At the DD-RSH-CAM level, W on Zn's site in MgZnSe2 [P-4m2] (an ordered alloy) shows an emission width at 300 K (electron capture at charge +2) of 0.40 eV.
According to HSE06, a Pd dopant on a Mg site in ordered Mg0.75Cd0.25Te [No. 215] (chemically ordered alloy) has an emission width at 300 K (electron capture at charge 0) of 0.26 eV.
According to HSE06, a Mn dopant on a Ge site in cristobalite-like germanium diselenide [No. 122] (remark: this method missed its lab check on levels) has an emission width at 300 K (hole capture at charge -2) of 0.28 eV.
At the DD-RSH-CAM level, Bi on P's site in zinc-blende GaP [F-43m] shows an emission width at 300 K (electron capture at charge +1) of 0.25 eV.
At the HSE06 level, an Ag dopant on a Zn site in ordered Mg0.25Zn0.75Se [No. 215] (chemically ordered alloy) shows an emission width at 300 K (electron capture at charge 0) of 0.28 eV.
At the DD-RSH-CAM level, a Hf dopant on a Cd site in cadmium telluride (CdTe) shows an emission width at 300 K (hole capture at charge +1) of 0.29 eV.
At the DD-RSH-CAM level, a K dopant on a Zn site in ordered Mg0.125Zn0.875Se [No. 216] (alloy with ordered site occupancy, 4b crystallographic site with 4 adjacent selenium atoms, 2.47 Å away on average) (remark: a lower state may be missing; this method missed its lab check on levels) shows an emission width at 300 K (electron capture at charge 0) of 0.28 eV.
According to DD-RSH-CAM, interstitial Ag in rhombohedral barium titanate (remark: a lower state may be missing; this method missed its lab check on levels) has an emission width at 300 K (electron capture at charge +2) of 0.76 eV.
At the HSE06 level, interstitial Ru in rutile MgF2 [P42/mnm] (remark: a lower state may be missing; this method missed its lab check on levels) shows an emission width at 300 K (hole capture at charge +1) of 0.94 eV.